DFT results

When Cr(CO)6 adsorbed on bare RuAl(110) (coverage 1.00 per nm², intact) is calculated with r²SCAN+rVV10 (remark: at best metastable, as a reacted form is lower in r2SCAN+rVV10), the minimum Cr-Al distance between adsorbate Cr and surface Al is 2.66 Å, the minimum C-Al distance between adsorbate C and surface Al is 2.23 Å, the minimum C-Ru distance between adsorbate C and surface Ru is 2.12 Å, the minimum O-Ru distance between adsorbate O and surface Ru is 2.17 Å, the largest change in Cr-C bond length on adsorption is 0.185 Å and the largest change in C-O bond length on adsorption is 0.093 Å.